{"formula": "orthorhombic Bi₄Se₃O₄", "sg": "#38", "case": "-3.6% (010) biaxial strain", "xc": "hybrid DFT (HSE06)", "longest distance from O to its first shell of neighbours [Å]": 2.383, "strain normal to the (010) plane [%]": 2.964}
{"formula": "tetragonal Ni₂HfGe₂", "sg": "#139", "xc": "DFT-PBEsol", "density of states within about 0.2 eV of the Fermi level [states/eV per atom]": 0.574, "shear modulus (Hill average) [GPa]": 54.41, "Young's modulus (Hill average) [GPa]": 147.4, "elastic constant C11 [GPa]": 208.7, "elastic constant C12 [GPa]": 136.5, "elastic constant C13 [GPa]": 147.0}
{"formula": "cubic Cu₂Al", "sg": "#225", "xc": "hybrid DFT (HSE06)", "density of states within about 0.2 eV of the Fermi level [states/eV per atom]": 0.342, "mean Fermi velocity [10⁵ m/s]": 12.87}
{"formula": "rhombohedral Hf₂InN", "sg": "#166", "xc": "MACE-MPA-0 (machine-learned potential)", "bulk modulus [GPa]": 139}